First-principles data

- Sn₄HfSe₁₀ in P-3m1, biaxially strained by -1.5% in the (0001) plane: SevenNet-l3i5+D3(BJ) (machine-learned potential) average volume per atom 26 Å³ per atom